First-principles data

RPBE on r²SCAN geometries run on B2Zr (P6/mmm, no. 191), Os(i) migration (remark: not checked against measurements; may not be converged with the cell's size) finished: transition-state solution energy of Os, highest saddle, vs. elemental bulk Os = 12.23 eV
RPBE on r²SCAN geometries run on Ti (P63/mmc, no. 194), Pd(i) migration (remark: not checked against measurements; a lower path may be missing) finished: transition-state solution energy of Pd, highest saddle, vs. elemental bulk Pd = 1.65 eV
optB86b-vdW on r²SCAN geometries run on MoSi2 (I4/mmm), In migration by the interstitial mechanism (remark: not checked against measurements; may not be converged with the cell's size; a lower, disordered structure isn't counted) finished: transition-state solution energy of In, highest saddle, vs. elemental bulk In = 8.84 eV
RPBE on r²SCAN geometries run on NTa (P-62m, no. 189), Zn(i) migration (remark: not checked against measurements; may not be converged with the cell's size) finished: transition-state solution energy of Zn, highest saddle, vs. elemental bulk Zn = 10.16 eV